Calculated properties

wurtzite aluminium nitride in P6₃mc, arsenic interstitial defect, charge -1 by r²SCAN -> distance between As and its nearest N neighbour 1.87 Å, distance between As and its nearest Al neighbour 2.21 Å, d(As–Al) for the 2nd closest Al atom 2.22 Å, interatomic distance r(As–Al) to the 3rd through 4th closest Al atoms 2.46 Å
BN in F-43m, interstitial As, charge +3 by r²SCAN -> d(As–N) for the 3 closest N atoms 1.79 Å, As–N bond-stretching force constant (3 nearest N neighbours) 21.7 eV/Å², 4th shortest As–N interatomic distance 1.87 Å, spring constant along the line from arsenic to the 4th closest nitrogen atom 11.1 eV/Å², distance between As and its nearest B neighbour 1.99 Å, As–B stretching force constant for the nearest B atom 12.6 eV/Å²